DFT results

CHf$_{3}$N$_{2}$Nb (Imm2), neutral missing Hf atom (v$_{Hf}$) (site 2 of 3), 35-atom simulation cell / HSE06 hybrid DFT / DOS within ~0.4 eV of E$_{F}$: 0.340 states/eV per atom
SrNb$_{5}$O$_{8}$ (strontium niobium oxide) (P4/m) / HSE06 hybrid DFT / DOS within ~0.4 eV of E$_{F}$: 0.124 states/eV per atom
ZrTaCo4 (F-43m), neutral Ta-on-Zr antisite, 24-atom cell / AM05 / DOS within ~0.4 eV of E$_{F}$: 1.458 states/eV per atom / degree of spin polarisation around E$_{F}$: -18.74 % / total spin moment m$_{s}$ of the cell: 7.231 μB / maximum site-projected spin moment: 0.686 μB
SnSi5 (P3m1), As substituting for Si (site 5 of 10), 1 in 30 / DFT (PBEsol) / DOS within ~0.4 eV of E$_{F}$: 0.162 states/eV per atom
CoFe$_{4}$Mn$_{2}$Ni$_{4}$Pd (Pmm2) / HSE06 hybrid DFT / DOS within ~0.4 eV of E$_{F}$: 0.332 states/eV per atom / degree of spin polarisation around E$_{F}$: -37.92 % / maximum site-projected spin moment: 3.966 μB
Cd4SnSe5 (C2/m), neutral Sn-on-Se antisite (site 1 of 3), 30-atom cell / DFT-LDA / DOS within ~0.4 eV of E$_{F}$: 0.193 states/eV per atom
SnGe4 (Cm) / DFT-LDA / DOS within ~0.4 eV of E$_{F}$: 0.069 states/eV per atom
Hf$_{5}$Mo$_{5}$Ge$_{6}$ (hafnium molybdenum germanide) (P321), neutral Mo-on-Hf antisite defect (Mo$_{Hf}$) (8-fold site), 32-atom simulation cell / DFT (PBEsol) / DOS within ~0.4 eV of E$_{F}$: 0.690 states/eV per atom
Ni-Sn compound Ni$_{3}$Sn$_{4}$ (P$\bar{1}$) / optB88-vdW / DOS within ~0.4 eV of E$_{F}$: 0.449 states/eV per atom
GeNi$_{3}$Se$_{4}$ (I$\bar{4}$2m), neutral Se-on-Ge antisite defect (Se$_{Ge}$), 32-atom simulation cell / HSE12s (remark: doubtful: the cells may be in different spin or electronic states, so their differences needn't come from the stated change) / DOS within ~0.4 eV of E$_{F}$: 0.406 states/eV per atom
Zr3PtPd2Al3 (P31m), Au substituting for Pd, 1 in 6 / DFT (PBEsol) / DOS within ~0.4 eV of E$_{F}$: 0.653 states/eV per atom
CHfN$_{3}$Ti$_{3}$ (Amm2), neutral missing C atom (v$_{C}$), 32-atom simulation cell / r2SCAN+SOC / DOS within ~0.4 eV of E$_{F}$: 0.379 states/eV per atom
Hf-Zr-Al compound Hf$_{2}$Zr$_{2}$Al$_{3}$ (Cmmm), neutral interstitial C atom (C$_{i}$), 28-atom simulation cell / vdW-DF3-opt1 / DOS within ~0.4 eV of E$_{F}$: 0.617 states/eV per atom
La$_{5}$Sn$_{3}$Br (lanthanum tin bromide) (P6$_{3}$/mcm), neutral Sn-on-Br antisite defect (Sn$_{Br}$), 36-atom simulation cell / DFT (PBEsol) / DOS within ~0.4 eV of E$_{F}$: 0.934 states/eV per atom
Ti-Mo-Ru compound Ti$_{2}$Mo$_{2}$Ru (I4/mmm), substitutional Mg on the Ti site (Mg$_{Ti}$), 1-in-10 replacement / DFT (PBEsol) / DOS within ~0.4 eV of E$_{F}$: 0.640 states/eV per atom
Sc-Ga compound Sc$_{5}$Ga$_{3}$ (C2/m), substitutional Y on the Sc site (Y$_{Sc}$) (site 3 of 4), 1-in-20 replacement / HSE06 hybrid DFT / DOS within ~0.4 eV of E$_{F}$: 0.539 states/eV per atom
MgCo$_{2}$O$_{3}$ (magnesium cobalt oxide) (Immm) / DFT (PBEsol) (remark: not the ground state) / DOS within ~0.4 eV of E$_{F}$: 0.906 states/eV per atom / maximum site-projected spin moment: 2.554 μB
Y$_{4}$InS$_{2}$ (yttrium indium sulfide) (P2$_{1}$/m), substitutional Sn on the In site (Sn$_{In}$), 1-in-4 replacement / HSE06 hybrid DFT / DOS within ~0.4 eV of E$_{F}$: 0.497 states/eV per atom
Ir-Al compound IrAl$_{3}$ (P6$_{3}$/mmc), substitutional Sb on the Ir site (Sb$_{Ir}$), 12.5% Sb doping / EV93 / DOS within ~0.4 eV of E$_{F}$: 0.271 states/eV per atom
ZrCoSi (Cmcm) / DFT-LDA / DOS within ~0.4 eV of E$_{F}$: 0.629 states/eV per atom
Sr$_{3}$Fe$_{2}$SnO$_{9}$ (strontium iron tin oxide) (P$\bar{3}$m1) / rSCAN / DOS within ~0.4 eV of E$_{F}$: 0.101 states/eV per atom / degree of spin polarisation around E$_{F}$: 61.92 % / maximum site-projected spin moment: 3.430 μB
Cd$_{3}$SnS$_{4}$ (cadmium tin sulfide) (P4/mmm), substitutional P on the S site (P$_{S}$) (next to 5 Cd and 1 Sn), 1-in-16 replacement / r2SCAN meta-GGA (remark: doubtful) / DOS within ~0.4 eV of E$_{F}$: 0.137 states/eV per atom
Ba$_{2}$Co$_{2}$LaO$_{8}$Ta (P4/mmm), neutral missing O atom (v$_{O}$) (next to 2 Co), 28-atom simulation cell / DFT (PBEsol) / DOS within ~0.4 eV of E$_{F}$: 0.428 states/eV per atom / degree of spin polarisation around E$_{F}$: -74.59 % / total spin moment m$_{s}$ of the cell: 8.29 μB / maximum site-projected spin moment: 1.931 μB
Ag-In compound Ag$_{5}$In$_{3}$ (Cmmm), substitutional Ge on the In site (Ge$_{In}$) (next to 8 Ag and 4 In), 1-in-12 replacement / r2SCAN meta-GGA / DOS within ~0.4 eV of E$_{F}$: 0.294 states/eV per atom